According to DFT (PBEsol), a two-dimensional structure of InYI₆ has an ionization energy of 6.4 eV.
According to HSEsol, a sheet of Hf2SnSe6 has an ionization energy of 6.5 eV.
According to DFT (PBEsol), the (100) surface plane of orthorhombic Au₂SrSiSe₄ (space group I222, No. 23) (6.6 Å film) has an ionization energy of 5.6 eV.
According to HSE06 hybrid DFT, a (100) film of SrTiN2 (about 10 Å thick, with Zr for the outermost Ti) has an ionization energy of 3.3 eV.
At the r²SCAN+D4 level, the (112̄0) surface plane of rhombohedral ordered Ba₀.₅Sr₀.₅Te (space group R3m, No. 160) (9.4 Å film) shows an ionization energy of 4.4 eV.
According to MS-PBEl, the (100) surface plane of orthorhombic BeGeN₂ (space group Pna2₁, No. 33) (12.9 Å film) has an ionization energy of 5.4 eV.
According to DFT-LDA, a two-dimensional structure of monoclinic Bi₂Sb₂S₃Te₃ (space group Pm, No. 6) (1 layer) has an ionization energy of 5.5 eV.
According to r²SCAN+D3(BJ), the (100) surface of NaCuF3 (space group Pnma) (5.6 Å film) has an ionization energy of 6.8 eV.
At the r2SCAN meta-GGA level, the (112̄0) surface plane of rhombohedral Al₅P₂AsSb₂ (space group R3m, No. 160) (6.1 Å film) shows an ionization energy of 5.3 eV.
According to WC, the (100) surface of Na3H2I (space group Immm) (8.6 Å film) has an ionization energy of 4.9 eV.
According to r2SCAN meta-GGA, the (010) surface plane of orthorhombic LiCs₂Sb (space group Cmcm, No. 63) (17.5 Å film) has an ionization energy of 2.3 eV.
According to optB88-vdW, the (110) surface plane of cubic CuMgP (space group F4̄3m, No. 216) (4.1 Å film) has an ionization energy of 3.6 eV.
According to MVS, the (010) surface of RuAsSe (space group P21/c) (9.1 Å film) has an ionization energy of 4.8 eV.
At the r²SCAN+D3(BJ) level, a two-dimensional structure of ε-indium monoselenide (space group P6̄m2, No. 187) (1 layer) shows an ionization energy of 6.2 eV.
According to rev-vdW-DF2, the (010) surface plane of triclinic Sn₂Pb₅S₇ (space group P1̄, No. 2) (13.0 Å film) has an ionization energy of 4.5 eV.
At the HSE06 hybrid DFT level, the (010) surface plane of monoclinic ordered PbS₀.₂₅Se₀.₇₅ (space group C2/m, No. 12) (8.6 Å film) shows an ionization energy of 5.0 eV.